Computed values

formula, space group, system, method, result
Fe13Co3, P4/mmm, -, PBEsol, a-axis lattice constant 5.601 Å; unit cell dimension c 5.595 Å
GaP, -, "Na_Ga, Na doping level: 6.25%", r2SCAN, a-axis lattice constant 5.489 Å; ⟨d⟩ from the doped site to its 4 NNs 2.621 Å; relative variation of the volume per atom 2.075 %
MgCu2SiS3Se, Cm, "Te substituting for S (site 2 of 2), 1 in 12", r2SCAN, a-axis lattice constant 7.792 Å; cell parameter along the b axis 7.790 Å; unit cell dimension c 6.495 Å; ⟨d⟩ from the doped site to its 4 NNs 2.572 Å; relative variation of the volume per atom 2.604 %
GaSe, -, "Te_Se (site 1 of 3) in a sheet, 1-in-18 replacement", HSE06, a-axis lattice constant 3.790 Å; cell parameter along the b axis 22.33 Å; vertical height h between the lowest and highest atoms 5.248 Å; ⟨d⟩ from the doped site to its 3 NNs 2.656 Å; relative variation of the area per atom 0.710 %
Y8C3N, R-3m, -, r2SCAN, a-axis lattice constant 7.179 Å; unit cell dimension c 18.17 Å; theoretical density 4.677 g/cc; average nearest-neighbor distance 2.470 Å; average distance d_avg from Y to the 3 nearest atoms 2.473 Å
Ge3Si3N8, P-6, "Hf substituting for Ge, 1 in 6", r2SCAN, a-axis lattice constant 7.908 Å; unit cell dimension c 3.023 Å; ⟨d⟩ from the doped site to its 4 NNs 1.990 Å; relative variation of the volume per atom 2.892 %
MoInF6, R-3, -, HSE06, a-axis lattice constant 5.520 Å; unit cell dimension c 14.31 Å
In6NP5, P3m1, "Si substituting for N, 1 in 4", r2SCAN, a-axis lattice constant 4.113 Å; unit cell dimension c 20.07 Å; ⟨d⟩ from the doped site to its 4 NNs 2.641 Å; relative variation of the volume per atom 2.069 %